Formula & Symmetry & Theory & Lattice constant a [Å] & measured \\
\hline
A15 Nb3Sn & Pm-3n & RPBE & 5.350 & a = 5.295 Å (A15, single crystal, as-grown) \\